Calculated properties

La3BiThO4Te in Pm by HSE -> volume 22.1 Å^3/atom
tetragonal O2 Rb1 Tl1 in I-42d by r²SCAN -> formation energy from the elements -1.08 eV/atom
triclinic Al2 Au2 Ba2 O5 Sr1 in P1 by r²SCAN -> calculated direct gap Eg^dir 2.19 eV
orthorhombic Ca1 Pd6 Sb6 Sr2 Ti3 in Fdd2, temperature: 300 by Boltzmann equation in r²SCAN -> average lattice thermal conductivity at 300 K (r2SCAN) 1.53 W/m-K, minimum principal component of κph(300 K) from the BTE at the r²SCAN level 1.41 W/m-K, ratio of largest to smallest principal lattice thermal conductivity at 300 K from the phonon Boltzmann equation at the r²SCAN level 1.16, mean fractional phonon linewidth at T = 300 K from r²SCAN Boltzmann transport calculations 1.40 %